W3GeSi5 [I4mm, tetragonal] | DFT-r2SCAN | volume per atom: 14 Å3/atom
Zr4N3 [I4/mmm] | PET-OMat-S (machine-learned potential) | volume per atom: 14 Å3/atom
SrCa5Se6 [C2/m, monoclinic] | DFT-PBEsol | volume per atom: 26 Å3/atom
Mo3PtSeS3Te4 [R3m, rhombohedral] | DFT-r2SCAN | volume per atom: 23 Å3/atom
ScNbPd6 [P4/mmm, tetragonal] | DFT-PBEsol | volume per atom: 15 Å3/atom
Pd2AuBi [Fm-3m, cubic] | DFT-PBEsol | volume per atom: 18 Å3/atom
TiAl5 [C2/m, monoclinic] | MACE-MPA-0 (machine-learned potential) | volume per atom: 16 Å3/atom
VSn [P6/mmm] | DFT-r2SCAN | volume per atom: 20 Å3/atom